Formula & Symmetry & Case & Theory & Remark & Result \\
\hline
LaCoAl$_{6}$ & P4/mmm & - & AM05 & - & mean density of states in a window of roughly ±0.4 eV centred on E$_{F}$ 0.395 states/eV per atom \\
AgSnInSe3 & Cmcm & Ge substituting for Sn, 1 in 6 & HSE06 hybrid DFT & - & calculated max. energy gap near E$_{F}$ 1.369 eV; calculated highest occupied to lowest unoccupied eigenvalue gap 1.369 eV \\
Cd$_{2}$Nb$_{2}$O$_{7}$ & C2/m & - & r2SCAN-L & doubtful: it includes the strain energy of another functional's geometry & formation enthalpy -2.3 eV/atom \\
(110) NbMoGe$_{4}$ surface & C2/m & 9.3 Å slab & GGA-PBEsol & - & work function 4.8 eV \\
(100) Tl$_{2}$HSBr surface & P2$_{1}$/m & 18.0 Å slab & DFT-LDA & - & calculated band gap 1.7 eV \\
(110) Cs$_{3}$IrH$_{6}$ surface & Fm$\bar{3}$m & 12.7 Å slab & HISS+SOC & - & ionization potential (IP) 3.8 eV \\
CsK2Br3 & Immm & (010) surface, 13.7 Å film & TASK & doubtful & calculated minimum direct band gap 6.182 eV \\
(110) Sc$_{2}$RuNi surface & Fm$\bar{3}$m & 8.9 Å slab & GGA-PBEsol & - & work function 4.0 eV \\
(110) LaPt$_{2}$SnP surface & P4/nmm & 6.7 Å slab & PET-OMat-S (machine-learned potential) & - & γ$_{surf}$ 0.8 J m⁻² \\
(11$\bar{2}$0) Mn$_{2}$SnF$_{6}$ surface & P$\bar{3}$1m & 8.3 Å slab & r2SCAN meta-GGA & - & ionization potential (IP) 5.3 eV \\
NaCl-type HfC & - & Re$_{Hf}$ defect, 1 of 16 replaced & SOGGA & - & ΔE$_{sub}$ 3.1 eV \\
ScFeAl & Amm2 & Vac$_{Sc}^{0}$ defect (next to 5 Al, 7 Fe and 4 Sc), 36-atom supercell & GGA-PBEsol & - & mean density of states in a window of roughly ±0.4 eV centred on E$_{F}$ 0.841 states/eV per atom; spin polarization near E$_{F}$ -15.55 %; total spin magnetic moment of the cell 14.82 μB; largest atomic spin magnetic moment 1.692 μB \\
(101) ordered Ba$_{0.8}$Ca$_{0.2}$F$_{2}$ surface & I4/m & 10.2 Å slab & DFT-LDA & doubtful: it includes the strain energy of another functional's geometry & γ$_{surf}$ 0.8 J m⁻² \\
LaCuZnGa$_{2}$ & I$\bar{4}$m2 & Vac$_{Ga}^{0}$ defect, 25-atom supercell & HSE06 hybrid DFT & - & mean density of states in a window of roughly ±0.4 eV centred on E$_{F}$ 0.422 states/eV per atom \\
Ni$_{4}$SnSiO$_{8}$ & F$\bar{4}$3m & - & PBEsol+SOC & - & net magnetization 0.6 μB/atom \\
PdPtGe & P31m & Ga substituting for Ge (next to 6 Pd and 3 Pt), 1 in 9 & r2SCAN meta-GGA & - & ΔE$_{sub}$ -0.3 eV \\
Mg$_{15}$Si & P$\bar{6}$m2 & N$_{i}^{0}$ defect, 48-atom simulation cell, Si-rich chemical potentials & revTPSS & doubtful: it includes the strain energy of another functional's geometry & ΔE$_{f}$ -1.4 eV \\
(101) YScAs surface & P4/nmm & 14.4 Å slab & DFT-LDA & doubtful: it includes the strain energy of another functional's geometry & γ$_{surf}$ 1.8 J m⁻² \\
Na2AgCl3 & Immm & (001) surface, 11.7 Å film & r2SCAN meta-GGA & - & conduction band minimum below the vacuum level 2.1 eV \\
LuCd & - & slab cut parallel to the (110) plane, ~13 Å thick & HSE06 hybrid DFT & - & calculated band gap 0.0 eV \\
CsAgTeS$_{3}$ & P2$_{1}$/c & Pb$_{Ag}$ defect, 1 of 4 replaced & DFT-LDA & doubtful: it includes the strain energy of another functional's geometry & ΔE$_{sub}$ 0.6 eV \\
TaFeCo$_{4}$ & F$\bar{4}$3m & Vac$_{Ta}^{0}$ defect, 24-atom supercell & r2SCAN meta-GGA & - & mean density of states in a window of roughly ±0.4 eV centred on E$_{F}$ 0.974 states/eV per atom; spin polarization near E$_{F}$ -54.60 %; total spin magnetic moment of the cell 37.2 μB; largest atomic spin magnetic moment 3.135 μB \\
rhombohedral LaAlO3 & R-3c & Nb substituting for Al, 1 in 8 & r2SCAN meta-GGA & - & length of lattice vector a 5.451 angstrom; c 13.16 angstrom; average distance from the dopant site to its 6 nearest neighbors 2.065 angstrom; relative change in volume per atom 3.474 % \\
(11$\bar{2}$0) HfAuIn surface & P$\bar{6}$m2 & 7.0 Å slab & BEEF-vdW & - & mean density of states in a window of roughly ±0.2 eV centred on E$_{F}$ 0.863 states/eV per atom \\